Task: estimate the vdW-DF-cx result for the neutral germanium vacancy in orthorhombic hafnium germanate in Cmmm (24-atom cell).
Answer: M_tot per cell 4 μB and highest spin moment of any atom 0.954 μB

Q: What does PBEsol give for a boron atom occupying a silicon lattice site in beta-NaFeO2-type magnesium silicon nitride (25% B)?
A: The M_tot per cell is 0.955 μB and the highest spin moment of any atom is 0.216 μB.

Task: estimate the PBEsol result for the neutral aluminum vacancy (site 1 of 3) in monoclinic InGa2Al3N6 in Cm (36-atom cell).
Answer: M_tot per cell 3 μB and highest spin moment of any atom 0.453 μB

Task: estimate the LAK result for a neutral O vacancy (site 5 of 5) in TaNbO5 in Pm (28-atom cell) (remark: doubtful: the moment doesn't fit the electron count, so bands are partly filled on this k-mesh).
Answer: M_tot per cell 1.111 μB and highest spin moment of any atom 0.784 μB